{"formula": "bare Mo(110) against SiOCH (modelled by methylated amorphous SiO₂ with 2.8 Si-CH₃ and 1.4 OH per nm²)", "case": "initial uptake of bis(ethylcyclopentadienyl)ruthenium with no inhibitor, 10 Pa precursor partial pressure", "xc": "transition-state theory on optB88-vdW//r2SCAN+rVV10 (no better than guessing on published processes)", "remark": "r2SCAN+rVV10 missed its lab check on sticking probabilities; first steps on ideal surfaces, not a film's selectivity; one patch of a glass that a learned potential made; the slab may have a lower form; this approach missed its lab check on selectivity; uptake on Mo(110) may be too high; uptake on SiOCH may be too high", "log10 of the uptake rate ratio of Mo(110) to SiOCH at 250 °C": 14.7, "log10 of the uptake rate ratio of Mo(110) to SiOCH at 350 °C": 12.4}